Simulation summary

| formula | symmetry | functional | heat of formation [eV per atom] |
|---|---|---|---|
| IrBe2Si | Pmmn | DFT-r2SCAN | -0.36 |
| Zr3Al2C4 | R-3m | DFT-PBE | -0.57 |